Computed values

Compound; Symmetry; System; Theory; Remark; Highest zone-center phonon [cm-1]
ZrTaNbSi6; P2, no. 3; -; PBEsol; without LO-TO splitting; 398
Ir2PtNi; I-4m2, no. 119; +1.5% biaxial strain in the (001) plane, other dimensions held; r2SCAN; without LO-TO splitting; 207
BaMnAs; P4/nmm, no. 129; on the lattice of BaMnP; HSEsol; "doubtful; without LO-TO splitting"; 291
LuHfTaO6; P42nm, no. 102; -; r2SCAN+D3(BJ)-ATM; without LO-TO splitting; 833